Computed values

r²SCAN+D3(BJ)-ATM predicts that Ba3SiSe2S2O in Cm has a ΔE_f of -2.16 eV/atom.

hybrid DFT (HSE06) gives CdYSn2 in P4/mmm a ΔE_f of -0.48 eV/atom.

revTPSS predicts that InGa4N2As3 in R3m (remark: doubtful: it includes the strain energy of another functional's geometry) has a ΔE_f of 0.03 eV/atom.

DFT (PBEsol) gives Cd6SeTe5 in Pmm2 a ΔE_f of -0.41 eV/atom.

Measurements on CdSiP2 (I-42d) find a smallest direct gap of 2.65 eV (chalcopyrite, 293 K, thermoreflectance). HISS predicts that CdSiP2 in I-42d has a theoretical E_g (direct) of 2.275 eV.

SevenNet-0 (machine-learned potential) predicts that Nb2Ta2CN2 in Imm2 has a lowest Γ-point phonon frequency excluding acoustic modes (imaginary reported as negative) of 61.65 cm-1.

DFT (PBEsol) gives Hg5BeSe2Te4 in P3m1 a ΔE_f of -0.16 eV/atom.

PET-OMat-S (machine-learned potential) predicts that LiNbRhTl in F-43m has a lowest Γ-point phonon frequency excluding acoustic modes (imaginary reported as negative) of 146.1 cm-1.